Compound  Symmetry  Case  Functional  Result
Ag1 Ni2 Pb1  Fm$\bar{3}$m  -  MACE-MPA-0 (machine-learned potential)  atomic volume 15.7 Å³ per atom
Cu1 Ge1 P1 Se1  R3m  biaxial ε$_{∥}$ = +1.5%, (10$\bar{1}$0) plane  SCAN  density of states within about 0.2 eV of the Fermi energy 0.140 states/eV per atom
C$_{3}$H$_{5}$N$_{9}$  P$\bar{1}$  biaxial ε$_{∥}$ = -1%, (001) plane  rVV10  m$_{e}$* 2.42 m₀
Ba2RuCdN  P4/mmm  on the lattice of Ba2RuZnN  PBEsol  calculated VBM–CBM gap 0.00 eV
Cu6 Ta1 Te8 V1  P$\bar{4}$m2  (110) biaxial strain, ε$_{∥}$ = +3%, ε$_{⊥}$ = 0  TASK  calculated VBM–CBM gap 0.95 eV
Ge1 N1 Y3  Pm$\bar{3}$m  -  WC  density of states within about 0.2 eV of the Fermi energy 0.554 states/eV per atom
AlBiO3  C2/m  -2% biaxial strain in the (001) plane  PBEsol  atomic volume 11.8 Å³ per atom
Ga1 In2 S1  Cmcm  (010) biaxial strain, ε$_{∥}$ = -3%, ε$_{⊥}$ = 0  r2SCAN+SOC  density of states within about 0.2 eV of the Fermi energy 0.313 states/eV per atom
In1 O8 P2 Ta1  C2/m  -  r2SCANh  E$_{onset}$ (α = 10 μm⁻¹) 5.434 eV; reflectance R at λ = 589 nm 8.404 %; 589 nm refractive index 1.817; extinction coefficient k at 589 nm 0.000; 193 nm refractive index 2.125; extinction coefficient k at 193 nm 1.299
Ga1 Ge1 Li1 O4  I$\bar{4}$  -  MACE-MPA-0 (machine-learned potential)  polycrystalline shear modulus in the Voigt-Reuss-Hill approximation 33.85 GPa; Hill Young's modulus E$_{H}$ 84.23 GPa; C$_{11}$ 77.32 GPa; C$_{12}$ 29.57 GPa; C$_{13}$ 49.18 GPa; C$_{33}$ 99.34 GPa
Ga1 In1 N5 Sc3  Imm2  (001) biaxial strain, ε$_{∥}$ = -4.5%, ε$_{⊥}$ = 0  LDA  calculated direct gap E$_{g}$,dir 0.677 eV
O5 Ta2  C2/m  -  HSE06+BSE  median optical transition energy 7.010 eV
Cr2 Nb1 O8 V1  P2/m  -  PBEsol  average Cr-site bond length (6 nearest neighbors) 1.934 Å
Ag1 Mn3 Ti8  P4/mmm  -  PBEsol  formation energy per atom -0.15 eV per atom
Hf1 O6 Si2  C222  -  PBEsol  m$_{e}$* 0.57 m₀
Co2 Ni3 Pt2  C2/m  uniaxially strained by +0.8% along [010]  r2SCAN  atomic volume 12.2 Å³ per atom